Calculated properties

Task: estimate the r2SCAN+rVV10 result for the (110) surface of Li3OCl (Pm-3m).
Answer: surface energy 0.8 J/m2

Task: estimate the DFT-r2SCAN result for Zr3PbH5 (P4/nmm, No. 129).
Answer: volume 12 Å³/atom

Task: estimate the drift-diffusion with the PBEsol/HSE06 barrier result for the WC electrode on the HfO2/SiO2 bilayer (2.3 nm/0.5 nm) with 3 N at the O plane and 1 Y at the cap plane.
Answer: threshold voltage 0.366 V

Task: estimate the DFT (LDA) result for BeUO4 (Cmcm, No. 63) (compare: mixture).
Answer: volume in LDA 11.59 Å³ per atom and formation energy in LDA -3.113 eV per atom

Task: estimate the DFT code (r2SCAN) result for iridium on the (110) surface of silicon.
Answer: electron barrier 0.598 eV
Experimentally, Ir on Si has a Schottky barrier for electrons of 0.93 eV (n-type; contact is a silicide of the listed metal).

Q: What does VASP (mBJ) give for InAs (strain: +2%)?
A: The radiative coefficient B is 0.238 10⁻¹⁰ cm³/s, the log10 of the direct electron Auger coefficient Cn is -26.32 cm⁶/s and the height of the lowest X or L valley is 1.07 eV.

Q: What does DFT-r2SCAN give for the (10-12) face of LaS (P63/mmc, No. 194)?
A: The work function is 2.2 eV.
Experiment gives LaS (phase not stated) a work function of 4.15 eV (1700 K, thermionic emission).

Q: What does our DFT code (PBE, 216 sites) give for 3C-SiC:NV⁻ with back Sn+Sn+Sn at an applied strain of (+2, +2, −2)%?
A: The zero-field splitting D is 807.5 MHz, the contact coupling a of ¹³C at C1 is 62.5 MHz and the dipolar coupling b of ¹³C at C1 is 20.7 MHz.

Q: What does DFT-r2SCAN give for HeY3Zr5C7 (Pmmm)?
A: The volume is 14 Å³/atom.

Task: estimate the DFT code (PBE) result for iridium on the (111) face of rhodium at 100 °C.
Answer: d-band centre -2.27 eV, lowest exchange energy with the second layer -0.02 eV, CO adsorption energy -1.90 eV, M-CO stretch of atop CO 528 cm⁻¹ and C-O stretch of atop CO 2048 cm⁻¹

Q: What does DFT-HSE06 give for Na2SnP2 (Pnma)?
A: The theoretical band gap is 0.9 eV.

Task: estimate the DFT-r2SCAN result for Si: silicon with 2 O and 1 S added, and 1 Si removed, in charge state +2, structure eaeafd.
Answer: energy from the start -1.60 eV